Calculated properties

GGA-PBEsol gives Ga5AlP6 (Cm) ((001) plane strained biaxially by +2%) a hole mass (harmonic mean over directions) of 0.226 m_e, an energy relative to the unstrained cell of 9.051 meV/atom and a mean in-plane stress, positive in tension of 3.617 GPa.

GLLB-SC gives Cd4P6ICl (C2) ((010) plane strained biaxially by -1.6%) a hole mass (harmonic mean over directions) of 0.513 m_e.